Simulation summary

Within r2SCAN with HSE06 band edges, a substitutional Na impurity at the Si site (NaSi) in alpha-trisilicon tetranitride (space group P31c, no. 159) (substituting at Wyckoff site 6c with 4 N around it at a mean 1.74 Å, best-case growth environment for doping, Na at -0.99 eV and Si at -1.6 eV versus their elemental reservoirs) (remark: not converged with the cell's size; not checked against measurements) is found to have a formation energy with Fermi level at valence band top (charge +2) of 6.70 eV, a formation energy with Fermi level at valence band top (charge 0) of 7.07 eV, a formation energy with Fermi level at valence band top (charge -1) of 8.43 eV, a formation energy with Fermi level at valence band top (charge -2) of 11.54 eV and a formation energy with Fermi level in mid gap of 5.36 eV.
Within r2SCAN with HSE06 band edges, a substitutional Cu impurity at the Si site (CuSi) in sinoite (disilicon dinitride oxide) (at the chemical-potential limit giving the lowest formation energy, Δμ(Cu) = 0 eV, Δμ(Si) = -1.69 eV (elemental references)) (remark: an unsure finite-size correction; not checked against measurements) is found to have a formation energy with Fermi level at valence band top (charge -3) of 17.25 eV.
Within r2SCAN+rVV10 with HSE06 band edges, a substitutional Ru impurity at the In site (RuIn) in In3AlAs4 (space group P-43m, no. 215) (alloy with ordered site occupancies, growth conditions best suited to forming the defect, μ_Ru − μ_Ru(elemental) = -0.63 eV, μ_In − μ_In(elemental) = -0.34 eV) (remark: not checked against measurements) is found to have a formation energy with Fermi level at valence band top (charge +1) of 1.97 eV, a formation energy with Fermi level at valence band top (charge -1) of 3.75 eV, a formation energy with Fermi level at valence band top (charge -2) of 5.32 eV and a formation energy with Fermi level in mid gap of 2.49 eV.
Within r2SCAN with HSE06 band edges, a substitutional Cr impurity at the Hf site (CrHf) in hafnium zirconate (space group Cmmm, no. 65) (at the chemical-potential limit giving the lowest formation energy, Δμ(Cr) = -4.49 eV, Δμ(Hf) = -9.21 eV (elemental references)) (remark: the host itself is unstable; the chemical potentials are unsure; the defect may not keep this charge in a larger cell; not checked against measurements) is found to have a formation energy with Fermi level at valence band top (charge -4) of 18.08 eV.
Within r2SCAN with HSE06 band edges, a substitutional Sb impurity at the S site (SbS) in cubic zinc monosulfide (at the chemical-potential limit giving the lowest formation energy, Δμ(Sb) = -0.15 eV, Δμ(S) = -1.97 eV (elemental references)) (remark: the defect may not keep this charge in a larger cell; an unsure finite-size correction; not checked against measurements) is found to have a formation energy with Fermi level at valence band top (charge +3) of 0.82 eV.
Within r2SCAN with HSE06 band edges, a substitutional K impurity at the Mg site (KMg) in magnesium monoxide (at the chemical-potential limit giving the lowest formation energy, Δμ(K) = -1.26 eV, Δμ(Mg) = -4.85 eV (elemental references)) (remark: not checked against measurements) is found to have a formation energy with Fermi level at valence band top (charge -1) of 5.38 eV and a formation energy with Fermi level in mid gap of 2.11 eV.
Within r2SCAN+rVV10 with HSE06 band edges, H at an interstitial site (H_i) in α-tin(II) oxide (best-case growth conditions for incorporation, μ_H = -0.71 eV with the elemental standard state as zero) (remark: an unsure finite-size correction; not checked against measurements) is found to have a formation energy with Fermi level at valence band top (charge +1) of 1.57 eV, a formation energy with Fermi level at valence band top (charge -1) of 2.64 eV and a formation energy with Fermi level in mid gap of 1.71 eV.
Within r2SCAN+rVV10 with HSE06 band edges, Zr on Mo's site in 2H-MoSe2 (space group P63/mmc) (in the growth that favours it most, with chemical potentials relative to the elements of -2.45 eV for Zr and 0 eV for Mo) (remark: a lower state may be missing; the defect may not keep this charge in a larger cell; not checked against measurements) is found to have a formation energy with Fermi level at valence band top (charge +1) of 1.84 eV.
A substitutional As impurity at the Al site (AsAl) in α-aluminum(III) oxide (space group R-3c, no. 167) (at the chemical-potential limit giving the lowest formation energy, Δμ(As) = -0.95 eV, Δμ(Al) = -5.99 eV (elemental references)) was studied in r2SCAN with HSE06 band edges (remark: an unsure finite-size correction; not checked against measurements), where its formation energy with Fermi level at valence band top (charge -3) equals 23.73 eV and its formation energy with Fermi level at valence band top (charge -4) equals 31.11 eV.
Ga on In's site in InAl7N8 (space group Cm) (an ordered alloy, with chemical potentials relative to the elements of -1.1 eV for Ga and 0 eV for In) was studied in r2SCAN with HSE06 band edges (remark: not checked against measurements), where its formation energy with Fermi level at valence band top (charge 0) equals -0.72 eV and its formation energy with Fermi level in mid gap equals -0.72 eV.
Ar at an interstitial site (Ar_i) in anatase titanium(IV) oxide (chemical potentials referenced to the elemental phases) was studied in DFT-HSE06 (remark: a lower state may be missing; not checked against measurements), where its formation energy with Fermi level at valence band top (charge 0) equals 6.12 eV.
A substitutional Ru impurity at the Ta site (RuTa) in ferroelectric lithium metatantalate (chemical potentials referenced to the elemental phases) was studied in DFT-HSE06 (remark: a hybrid suits this metal reservoir poorly; not checked against measurements), where its formation energy with Fermi level at valence band top (charge -1) equals 10.55 eV, its formation energy with Fermi level at valence band top (charge -2) equals 14.05 eV and its formation energy with Fermi level at valence band top (charge -3) equals 18.32 eV.
Within r2SCAN+rVV10 with HSE06 band edges, a substitutional P impurity at the Sb site (PSb) in indium monoantimonide (at the chemical-potential limit giving the lowest formation energy, Δμ(P) = -0.7 eV, Δμ(Sb) = -0.41 eV (elemental references)) (remark: an unsure finite-size correction; the defect may not keep this charge in a larger cell; not checked against measurements) is found to have a formation energy with Fermi level at valence band top (charge -1) of 1.63 eV.
Within r2SCAN with HSE06 band edges + a hydrogenic model with r2SCAN's band mass, a substitutional Si impurity at the Cu site (SiCu) in cuprite (red copper oxide) (at the chemical-potential limit giving the lowest formation energy, Δμ(Si) = -5.92 eV, Δμ(Cu) = 0 eV (elemental references)) (remark: not checked against measurements) is found to have a formation energy with Fermi level at valence band top (charge 0) of 6.99 eV.
Sc on Zr's site in ZrO2 (space group Pca21) (in the growth that favours it most, with chemical potentials relative to the elements of -8.01 eV for Sc and -8.99 eV for Zr) was studied in r2SCAN with HSE06 band edges (remark: not checked against measurements), where its formation energy with Fermi level at valence band top (charge +1) equals 0.69 eV, its formation energy with Fermi level at valence band top (charge -1) equals 2.56 eV and its formation energy with Fermi level in mid gap equals -0.19 eV.
Ru at an interstitial site (Ru_i) in YAl3N4 (space group Cm, no. 8) (atomically ordered alloy, growth limit most favourable to defect formation, ruthenium chemical potential of 0 eV measured from the element) was studied in r2SCAN with HSE06 band edges (remark: a lower state may be missing; an unsure finite-size correction; the guest may have taken a host atom's site; not checked against measurements), where its formation energy with Fermi level at valence band top (charge +4) equals -2.61 eV.